DFT results

formula, symmetry, case, theory, remark, result
Al23V4(0001) surface, P6_3/mmc, "terminated by a half-occupied layer of Al, with 4 Al beneath", r²SCAN, -, electron work function 4.20 eV
VHfGe(0 0 1) surface, P4/nmm, "Hf-terminated, with Ge beneath", r²SCAN, -, average surface stress (f_xx + f_yy)/2 (positive in tension) -2.3 N/m
CoGeTe, Pbca, "Sb on Te's site, in the growth that favours it most", r2SCAN with HSE06 band edges, -, defect formation energy E^f for a mid-gap Fermi level 0.44 eV
CdRbCl3, Pnma, native cadmium interstitial, HSE06, further charges may be stable, (2+/0) CTL above the VBM 3.22 eV; (2+/0) CTL below the CBM 1.90 eV
sapphire (Al2O3), -, pair made of carbon incorporated on the oxygen sublattice and carbon incorporated on the oxygen sublattice, HSE06, C_O–C_O(-4) may not be converged; a level of C_O–C_O may be missing, (2-/4-) CTL above the VBM 6.08 eV; (2-/4-) CTL below the CBM 2.03 eV
K2NiF4-type Ca2SiO4, I4/mmm, "(110) surface, ending in half a plane of O over Ca2SiO2", r²SCAN, -, surface formation energy 1.20 J/m^2
D022 TaNi3, I4/mmm, "(112) surface, ending in TaNi3 over TaNi3", r²SCAN, -, average surface stress (f_xx + f_yy)/2 (positive in tension) 3.3 N/m
alpha-quartz SiO2, P3221, Al on Si's site next to interstitial Li, PBE0, -, binding energy for Al_Si^× + Li_i^• → (Al_Si-Li_i)^• (positive means attraction) 0.32 eV; binding energy for Al_Si′ + Li_i^• → (Al_Si-Li_i)^× (positive means attraction) 1.36 eV
Al2NiTb(0 0 1) surface, Cmcm, "Al-terminated, with TbNi beneath", r²SCAN, -, electron work function 4.04 eV
BaMg2Sb2, P-3m1, "interstitial Mg, in the growth that favours it most", r2SCAN+rVV10 with HSE06 band edges, further charges may be stable, defect formation energy E^f for a mid-gap Fermi level 0.59 eV
Sn2Be2AsP3(1 1 -1) surface, C2, "As-terminated, with BeSn beneath, from the bulk band edges", HSE06, -, VBM depth below vacuum 5.34 eV
SiC2N4(1 0 0) surface, Pn-3m, "terminated by a half-occupied layer of Si, with 2 N beneath, from the bulk band edges", r²SCAN, -, CBM depth below vacuum 2.89 eV
bixbyite In2O3, Ia-3, Si on In's site next to a vacancy of In, PBE0, -, binding energy for Si_In^• + V_In′′′ → (Si_In-V_In)′′ (positive means attraction) 1.73 eV
β-NbON(1 1 -1) surface, -, "O-terminated, with N beneath, from the bulk band edges", r²SCAN, -, VBM depth below vacuum 6.69 eV
Al4CdP4Se(11-20) surface, R3m, "Al4CdP4Se-terminated, with Al4CdP4Se beneath", r²SCAN, -, outward displacement of the outermost P atoms relative to the slab centre 0.10 Å; outward displacement of the outermost Se atoms relative to the slab centre 0.59 Å; outward displacement of the outermost Cd atoms relative to the slab centre -0.07 Å
Pd3Sr2Ge(0001) surface, R-3m, "terminated by a half-occupied layer of Ge, with Sr beneath", r²SCAN, -, average surface stress (f_xx + f_yy)/2 (positive in tension) 2.5 N/m